First-principles data

Compound	Symmetry	Case	Functional	Density of states within about 0.4 eV of the Fermi energy [states/eV per atom]
Hf2Zr2C3	R3m	Cl-on-C substitution (Cl_C) (site 3 of 3), x_Cl = 16.7%	DFT-PBE	0.480